## CHC(O)O adsorbate on Pt(111)
optB88-vdW//rev-vdW-DF2 results
remark: the same calculation in rev-vdW-DF2 missed its lab check
formation energy (against CH4(g), H2O(g) and H2(g)): 3.38 eV